Calculated properties

## C6H10Cu2N20 (space group P2_1/c)
r2SCAN+rVV10 results
nearest-neighbour C–H distance: 1.08 angstrom
closest N–N contact distance: 1.14 angstrom
nearest-neighbour C–N distance: 1.32 angstrom
nearest-neighbour Cu–N distance: 1.98 angstrom

## K6PbO5 (space group I4mm)
DFT-r2SCAN results
nearest-neighbour Pb–O distance: 2.12 angstrom
nearest-neighbour K–O distance: 2.53 angstrom